DFT results

## AgAlCl₄ in C2/m, No. 12, atomically thin sheet, 1 layer
PET-OMat-S+D3(BJ) (machine-learned potential) results
cleavage energy: 0.2 J/m²

## δ′-Ti2N in I41/amd, (001) surface, 8.8 Å film
DFT (PBEsol) results
work function: 3.6 eV

## IrCo₃Ni₂ in P3̄m1, No. 164
PET-OMat-S (machine-learned potential) results
elastic constant C44: 91.59 GPa

## RuIrO4 in Cmmm, (010) surface, 12.6 Å film
DFT (r2SCAN) results
mean distance to the nearest neighbour: 1.945 Å
distance between the film's outermost nuclei: 12.04 Å
shortest distance between two atoms: 1.880 Å

## In3Ga3PAs5 in Pmm2, S substituting for As (site 2 of 3), 20% S
DFT (PBEsol) results
calculated gap between filled and empty levels: 0.000 eV

## ζ-Nb₂O₅, N atom occupying an O lattice site (N_O) (next to 1 Nb), 1 in 20
DFT (PBE) results
calculated widest gap near the Fermi level: 1.367 eV
calculated gap between filled and empty levels: 0.588 eV
lab value: undoped Nb2O5 (U3O8 type): band gap 3.3 eV

## Zn₃S₂Se (112̄0) surface in P3m1, No. 156, 3.9 Å film
DFT (PBEsol) results
ionization energy: 6.0 eV

## B2 RuSi (1 1 0) surface, 4.2 Å film
PW91 results
density of states within about 0.2 eV of the Fermi level: 0.752 states/eV per atom

## RuIr (1 1 0) surface in P4/mmm, No. 123, 5.7 Å film
PET-OMat-S (machine-learned potential) results
surface energy: 3.2 J/m²

## Mg₂PdZn (1 1 0) surface in P4/mmm, No. 123, 4.5 Å film
revPBE results
calculated band gap: 0.0 eV

## cuprite (Cu₂O)
DFT (PBEsol) results
formation energy: -0.4 eV per atom
lab value: formation enthalpy -166.7 kJ/mol (cubic, 298 K)

## anti-CdI2-type Ti₂O (101̄0) surface, 12.9 Å film
DFT-LDA results
work function: 3.4 eV

## Zr₃TiO₈ in I4̄2m, No. 121, neutral interstitial Ti (Tiᵢ), 24-atom cell, from the pure elements
SevenNet-0 (machine-learned potential) results
formation energy: 1.2 eV

## TiZrO₄ (1 0 0) surface in P4̄2₁m, No. 113, 9.5 Å film
DFT (PBE) results
mean distance to the nearest neighbour: 1.904 Å
distance between the film's outermost nuclei: 9.243 Å
shortest distance between two atoms: 1.823 Å

## TeSe₅ in C2, No. 5
DFT (PBEsol) results
lowest optical phonon at the zone centre (negative if imaginary): 60.46 cm⁻¹

## Ga₂Al₅As₅Sb₂ in R3m, No. 160, neutral Sb-on-As antisite (Sb_As) (site 5 of 5), 42-atom cell, from the pure elements
DFT (PBEsol) results
formation energy: 0.6 eV

## SnGeSi in P1, No. 1, In atom occupying a Sn lattice site (In_Sn) (next to 3 Ge and 1 Si), 1 in 8
DFT (PBEsol) results
lattice constant a: 4.082 Å
lattice constant b: 7.279 Å
lattice constant c: 10.99 Å
mean distance from the doped site to its 4 nearest neighbours: 2.605 Å
change in volume per atom: -0.429 %

## CsCaBr₃ (101̄0) surface in P6₃/mmc, No. 194, 20.0 Å film
DFT (r2SCAN) results
surface energy: 0.1 J/m²

## MgZn₃Se₄ in P4̄3m, No. 215
DFT (PBEsol) results
volume: 23 Å³ per atom

## In2PSb in R3m
DFT (r2SCAN) results
density of states within about 0.2 eV of the Fermi level: 0.022 states/eV per atom

## InAlO₃ in C2/m, No. 12
DFT (PBE) results
mean distance from Al to its 6 nearest neighbours: 1.979 Å

## VNbSe₄ in P6̄m2, No. 187
DFT (PBE) results
density of states within about 0.4 eV of the Fermi level: 0.577 states/eV per atom
spin polarisation near the Fermi level: -12.84 %
largest spin moment on one atom: 1.097 μB

## Ga4AsP3 in P-43m, Sb substituting for As, 1 in 4
AM05 results
remark: doubtful: it includes the strain energy of another functional's geometry
substitution energy: 0.8 eV

## Ga₂TeS in R3m, No. 160, atomically thin sheet, 1 layer
PBEsol+D3 results
remark: doubtful
electron affinity: 4.5 eV